Crystal & Symmetry & System & Theory & Remark & Result \\
\hline
monoclinic ZrO$_{2}$ & - & Mo$_{\mathrm{Zr}}$, charge -1, spin 3/2, about C1 symmetry, nucleus: O with 2 Zr at 2.04 to 2.08 Å and 1 Mo at 2.06 Å, 2.06 Å from the atom with the most spin & DD-PBE0 on HSE06 geometries & the sign means little, as η is near 1 & quadrupolar coupling constant χ of oxygen-17 -1.39 MHz \\
Hf1 O2 & Pca2$_{1}$, orthorhombic & H$_{\mathrm{i}}$–Y$_{\mathrm{Hf}}$, charge -1, spin 1/2, about C1 symmetry, nucleus: O with 2 Hf at 2.01 to 2.04 Å and 1 Y at 2.29 Å, 2.37 Å from the atom with the most spin & r2SCAN on HSE06 geometries & this charge is never the stable one; the electron may be partly the host's own & quadrupolar coupling constant χ of oxygen-17 0.97 MHz; ∫(ρ↑ − ρ↓) dV over the atom's Voronoi cell 0.040 electrons \\
α-Al$_{2}$O$_{3}$ & - & Zr$_{\mathrm{Al}}$–Zr$_{\mathrm{Al}}$, charge +1, spin 1/2, about D3 symmetry, nucleus: O with 3 Al at 1.85 to 2.00 Å and 1 Zr at 2.02 Å, 2.02 Å from the atom with the most spin, mean of 6 alike & DD-PBE0 on HSE06 geometries & the sign means little, as η is near 1 & quadrupolar coupling constant χ of oxygen-17 2.48 MHz \\